According to rev-vdW-DF2, gaseous Mn(CO)5I (from the crystal with space group Cmcm, 2 formula units per primitive cell) has a magnitude of the molecular dipole of 1.92 D, a lowest harmonic frequency of 58 cm^-1, a mean distance between bonded manganese and iodine atoms of 2.705 angstrom and a mean distance between bonded manganese and carbon atoms of 1.841 angstrom. At the B3LYP-D4/C-PCM with no outer waters level, aqueous [Cr(H3SiO4)(H2O)5]²⁺ (octahedral, quartet, ligand bound by 1 O, protonated at O ×3; ligand, in any protonation state: silicate) shows an internuclear distance between the most positively charged H and the O bonded to it of 0.973 angstrom, a zero-point energy of 461.3 kJ mol⁻¹ and a coordination number of chromium of 6. At the scalar-relativistic r2SCAN level, the La + Os system (two neutral atoms in free space) (lowest state identified, spin-unrestricted SCF) shows a Nα − Nβ at R = 0.4 Å of 1, a Nα − Nβ at R = 0.45 Å of 3, a Nα − Nβ at R = 0.5 Å of 3, a Nα − Nβ at R = 0.6 Å of 3, a Nα − Nβ at R = 0.7 Å of 3 and a Nα − Nβ at R = 0.8 Å of 3. According to LAK on r2SCAN geometries, an O atom (bonded to 1 In, 1 Ga and 1 Zn; 3.54 Å from the defect) at an O vacancy holding one H (charge -1; as H on metal; the missing O was bonded to 2 In and 2 Zn; nearest metals Zn at 2.1 Å, In at 2.2 Å, In at 2.3 Å, Zn at 2.3 Å and Ga at 3.4 Å) in low-density a-InGaZnO4 (ρ = 5.24 g/cm³) (remark: such values missed their lab check; a learned potential made the glass; it may ionize in a larger cell; metals trap two of the electrons, and in HSE06 such forms are almost never as stable as charge +1) has a ¹⁷O C_Q of 5.16 MHz.